Simulation summary

[RPBE on r²SCAN geometries] tantalum monocarbide (Fm-3m, no. 225), Sb diffusion via vacancies, on the Ta sublattice, in a pair with one Ta vacancy (remark: the same calculation in r2SCAN missed its lab check): activation energy of diffusion at a fixed vacancy concentration = 4.88 eV
[HSE06 hybrid DFT] ordered Hf0.5Zr0.5O2 (Pc, no. 7), pair made of Y replacing Zr and an O vacancy, polar orthorhombic phase, Hf and Zr in alternate (001) planes, charge 0, spin 1/2, on the O site with 1 Hf and 2 Zr at a mean 2.11 Å, about C1 symmetry, nucleus: Hf with 7 O at 2.04 to 2.27 Å, 3.52 Å from the atom with the most spin (remark: the isotropic part lacks core polarization): isotropic ¹⁷⁷Hf hyperfine coupling a = 18.8 MHz, axial ¹⁷⁷Hf hyperfine coupling b (A∥ = a + 2b) = 0.60 MHz
[DFT (PBEsol)] a 4-atom Sb cluster on α-cristobalite SiO2(101) with 2.4 OSiMe3 and 2.4 OH per nm², lowest form found, unreacted with the surface (remark: the same calculation in r2SCAN+rVV10 missed its lab check; an atom lies within the surface; may include a change of the surface itself; includes the cost of raising sunken adatoms to the surface; includes a change of depth between the clusters): energy to detach one atom as an isolated adatom = 4.34 eV
[r²SCAN molecular dynamics] bare C54-TiSi2(001), recoil ejection of Si from the surface, kick 25° from the outward normal at a random open azimuth to the Si atom, which has 4 Si-Ti and 3 Si-Si bonds to the surface and is outermost, 1.57 nm² cell at 0 K (remark: not checked against measurements; a weaker kick sends it skimming sideways, and might free it in the end): threshold recoil energy = 7.74 eV, ratio of the threshold recoil energy to the frozen-atom removal energy = 1.43
[r2SCAN meta-GGA] amorphous In-Ga-Zn-O (In:Ga:Zn = 2:3:1), O atom (bonded to 1 In and 2 Ga; 3.38 Å from the defect) at an O vacancy holding two H (charge +2; as one H on metal and a hydroxyl; the missing O was bonded to 2 In and 2 Ga; nearest metals Ga at 1.9 Å, Ga at 2.4 Å, In at 2.5 Å, In at 3.0 Å and In at 3.4 Å) (remark: not checked against measurements; a learned potential made the glass; without the cell's charged background, about 0.2 eV higher per unit of positive charge; with the core hole its sign may differ): initial-state O 1s binding-energy shift (relative to its element's mean in the defect-free film) = -0.27 eV, initial-state O 1s binding-energy shift (relative to the same atom without the defect) = 0.23 eV
[HSE06 hybrid DFT] w-aluminium nitride, pair made of Be replacing Al and Sc replacing Al, charge +1, spin 1, about C1 symmetry, nucleus: N with 3 Al at 1.89 Å, with the most spin: isotropic ¹⁴N hyperfine coupling a = 10.7 MHz, axial ¹⁴N hyperfine coupling b (A∥ = a + 2b) = 17.7 MHz, quadrupole coupling eQVzz/h of ¹⁴N = 5.77 MHz, field-gradient asymmetry η = 0.01, net spin on the atom (in its Voronoi cell) = 0.766 electrons, net s spin on the atom (in its PAW sphere) = 0.017 electrons
[LAK on r²SCAN geometries] diamond (Fd-3m) with Sn on 0.781% of the C sites (1.4×10²¹ cm⁻³), periodic array of neutral dopants, at the undoped r2SCAN lattice, no spin-orbit coupling (remark: not checked against measurements): shift of the valence band edge on doping (aligned at the host's cores) = 0.471 eV, spectral weight kept by the valence band edge = 55 %, share of the valence band edge on Sn = 16 %, shift of the conduction band edge on doping (aligned at the host's cores) = -0.013 eV, spectral weight kept by the conduction band edge = 95 %, share of the conduction band edge on Sn = 2.8 %
[r²SCAN-D4//ωB97X-D3(BJ)] gas-phase dissociation Ti(OMe)3(OSiMe3) → Ti(OMe)2(OSiMe3) + OCH3 (remark: not checked against measurements): bond dissociation energy at 0 K = 4.11 eV
[DD-RSH-CAM] ordered Ga0.25Al0.75P (P-43m, no. 215), Mo in an interstitial position, alloy with an ordered atomic arrangement (remark: a lower state may be missing; this method missed its lab check on levels): zero phonon line (hole capture at charge 0) = 1.28 eV, relaxation energy (hole capture at charge 0) = 0.16 eV, mean phonon energy (hole capture at charge 0) = 45 meV, lower bound on the Huang Rhys factor (hole capture at charge 0) = 3.7, classical barrier to nonradiative capture (hole capture at charge 0) = 1.89 eV, emission peak if radiative (hole capture at charge 0) = 1.12 eV
[ωB97M-V/SMD//B3LYP-D4] the first transition state in the aqueous cleavage of the Si-O bond of Si(OH)3-OPO(OH)2 (a cluster model of phosphosilicate glass) by HF with H3PO4, 3 further explicit waters, etchant at 1 mol/L, its parts already together, associative path; at this point: Si-F forms and 2 H transfers: Si-O Wiberg bond order (bond to the leaving group) = 0.66, intrinsic atomic orbital charge on the central Si = 1.93 e, intrinsic atomic orbital charge on the leaving O = -0.98 e, Si-F Wiberg bond order (forming bond) = 0.23
[r2SCAN meta-GGA] amorphous In-Ga-Zn-O (In:Ga:Zn = 3:1:1), O atom (bonded to 2 In and 2 Zn; 2.51 Å from the defect) at an O vacancy with one H 2.9 Å away (charge -1; as H on metal; the missing O was bonded to 2 In, 1 Ga and 1 Zn; the metals nearest to the vacant site are In at 1.4 Å, Ga at 1.7 Å, In at 2.5 Å, Zn at 2.5 Å and In at 3.6 Å) (remark: not checked against measurements; a learned potential made the glass; metals trap two of the electrons, and in HSE06 such forms are almost never as stable as charge +1; without the cell's charged background, about 0.2 eV higher per unit of positive charge; with the core hole its sign may differ): initial-state O 1s binding-energy shift (relative to its element's mean in the defect-free film) = -0.07 eV, initial-state O 1s binding-energy shift (relative to the same atom without the defect) = -0.07 eV
[r²SCAN+rVV10] iPrOH adsorbed on bare rutile TiO2(110), adsorbed without dissociation, 0.87/nm² (remark: depends on the slab's thickness): adsorption energy (negative if bound) = -1.51 eV
[r²SCAN ΔSCF on r²SCAN+rVV10 geometries] NH-terminated TiN(111) (1 ML of NH on the sites of the next N layer), Xe atom (no bond to the surface) of reacted XeF2 (split into Xe (with no bond to the surface) and 2 × F (on Ti)), at a coverage of 1.08/nm² (remark: not checked against measurements; an idealized termination; other products may be lower; the hole is probably overscreened in this small cell): core-level Xe 3d5/2 binding-energy shift (relative to Xe bonded to 2 F in gaseous XeF2, after adding the adsorbate-free surface's work function) = -5.36 eV, final-state (screening) part of the Xe 3d5/2 shift (relative to Xe bonded to 2 F in gaseous XeF2, after adding the adsorbate-free surface's work function) = -1.04 eV
[HSE06 hybrid DFT] V_O near the SiO2/relaxed Si0.25Ge0.75(001) interface, 0.4-Å depth into Si0.25Ge0.75 relative to interface 2, bonded to 2 Si atoms (remark: one site in one model; shallow levels aren't counted): stable charge across the gap of Si0.25Ge0.75 = 0.00 e
[r²SCAN with half a core hole] amorphous In-Ga-Zn-O (In:Ga:Zn = 4:1:1), O atom (neighbours Zn at 1.99 Å (which has 4 O), In at 2.14 Å (5 O), In at 2.23 Å (6 O), In at 2.34 Å (6 O)), melt-quench model no. 6, without defects, 1 eV smearing, energy calibration from the experimental ZnO peak position (remark: such values missed their lab check; a learned potential made the glass): onset of the O K-edge absorption (where the cross-section reaches 0.25 Mb) = 531.27 eV, centroid of the O K-edge absorption (over 528 to 548 eV) = 538.19 eV, peak energy of the O K-edge absorption (1st of 4 peaks) = 533.3 eV, peak energy of the O K-edge absorption (2nd of 4 peaks) = 536.8 eV, peak energy of the O K-edge absorption (3rd of 4 peaks) = 538.8 eV, peak energy of the O K-edge absorption (4th of 4 peaks) = 544.1 eV
[HSE06 on r²SCAN geometries] amorphous In-Ga-Zn oxide (In:Ga:Zn = 1:2:1), O atom (bonded to 2 Ga and 1 Zn; 3.97 Å from the defect) at interstitial H (charge -1; as a hydroxyl; nearest metals Ga at 2.4 Å, Ga at 2.5 Å, In at 3.1 Å, Ga at 3.3 Å and Ga at 3.3 Å) (remark: such values missed their lab check; a learned potential made the glass; metals trap two of the electrons, and in HSE06 such forms are almost never as stable as charge +1; includes a lasting rearrangement of the glass): quadrupole coupling C_Q of ¹⁷O = 5.22 MHz